Compound; Space group; Functional; Remark; Formation energy per atom [eV per atom]; measured
molybdenum disilicide (MoSi₂); P4/mmm; MS-B86bl; doubtful: it includes the strain energy of another functional's geometry; 0.29; MoSi2 (tetragonal, I4/mmm): formation enthalpy -131.9 kJ/mol